DD-RSH-CAM gives tetragonal K<sub>6</sub>S<sub>2</sub>Se (space group #139) a theoretical energy gap of 4.50 eV.

hybrid DFT (HSE06) predicts that orthorhombic AuY (space group #63) has a theoretical energy gap of 0.00 eV.

DFT (r2SCAN) gives tetragonal AgMgAs (space group #129) (with the lattice vectors of MgAgSb) a theoretical energy gap of 0.00 eV.

DFT (LDA) gives tetragonal WCr<sub>3</sub>Sb<sub>8</sub> (space group #89) (biaxially strained by -1.2% in the (110) plane) a theoretical energy gap of 0.00 eV.

DFT (PBEsol) predicts that trigonal AlSiCN (space group #156) (biaxially strained by +3% in the (11-20) plane) has a theoretical energy gap of 2.85 eV.

r2SCANh+SOC gives monoclinic Cd<sub>3</sub>MgTeS<sub>2</sub>Se (space group #6) a theoretical energy gap of 1.84 eV.

DFT (PBEsol) gives tetragonal Al<sub>5</sub>IrLa (space group #123) a theoretical energy gap of 0.00 eV.

hybrid DFT (HSE06) gives rhombohedral CsBrF<sub>6</sub> (space group #166) a theoretical energy gap of 5.28 eV.